{"compound": "bare NiAl (110) substrate", "system": "surface Al atom (bonded to 6 Ni and 2 Al, and to N of the adsorbate; 0.2 Å above the adsorbate-free surface's top heavy atom; one of 2 alike) beside intact adsorbed SiH(NMe2)3, coverage 1.08 per nm²", "method": "r2SCAN+rVV10", "remark": "at best metastable, as a reacted form is lower", "shortest Al–Ni bond [Å]": 2.50, "max. Al-Ni bond distance [Å]": 2.71, "length of the shortest aluminum–aluminum bond [Å]": 2.87, "longest Al–Al bond [Å]": 2.88, "Al–N bond length to the adsorbate [Å]": 2.28}